First-principles data

We ran PBE on the (010) surface of monoclinic BiSb3Se2Te4 in No. 8 (t_film = 6.3 Å) and found that its specific surface energy is 0.3 J/m2.
We ran PBE on neutral W(Te) in a sheet of WTe2 (36-atom cell, Te-rich growth conditions) and found that its ΔE_f is 4.7 eV.
We ran r2SCAN on Sb(Si) (site 2 of 2) in orthorhombic CoNiSi2 in No. 31 (ε_biaxial = -1.5%, strain plane (100) in the ordered-cell basis, Sb doping level 12.5%) and found that its electronic density of states near the Fermi level (within about 0.4 eV) is 0.290 states/eV per atom.
When the (111) surface of cuprite Cu2O (t_film = 9.8 Å) is calculated with PBEsol+U, the theoretical min. direct gap is 0.896 eV. Measurements on bulk Cu2O (Pn-3m) find a band gap of 2.1 eV (direct).
When Fe(Pd) in cubic PdCd3 in No. 221 (1/8 substitution) is calculated with r2SCAN, the electronic density of states near the Fermi level (within about 0.4 eV) is 0.341 states/eV per atom, the spin polarisation near the Fermi level is -10.19 % and the highest spin moment of any atom is 2.922 μB.
We ran PBE on the (110) surface of cubic HgTe in No. 216 (t_film = 9.2 Å) and found that its theoretical min. direct gap is 0.747 eV. In the lab, bulk HgTe (zincblende, F-43m) shows a band gap of 0.0 eV (298 K, zero-gap, direct).
When a (001) thin film of MgMnGe (roughly 13 Å in thickness, outermost Mg sites occupied by Cd) is calculated with PBE (remark: doubtful), the electronic density of states near the Fermi level (within about 0.2 eV) is 0.550 states/eV per atom and the spin polarisation near the Fermi level is -27.38 %.
We ran PBEsol on monoclinic In2GaAsP2 in No. 9 and found that its electron effective mass m* is 0.04 m₀.
We ran PBEsol on the (11-20) surface of trigonal TlAlPAs in No. 156 (t_film = 6.2 Å) and found that its specific surface energy is 0.5 J/m2.
When Te(I) (site 1 of 3) in monoclinic Cs2Mg2Br3I3 in No. 6 (Te doping level: 16.7%) is calculated with RPBE+D3 (remark: doubtful), the cell spin magnetic moment is 0.333 μB and the highest spin moment of any atom is 0.116 μB.
When the (11-20) surface of trigonal In3As2Sb in No. 156 (t_film = 4.4 Å) is calculated with PET-OMAD-S (machine-learned potential), the specific surface energy is 0.4 J/m2.
When AlIn3 in Pm-3m is calculated with r2SCAN (remark: doubtful), the electronic density of states near the Fermi level (within about 0.4 eV) is 0.471 states/eV per atom.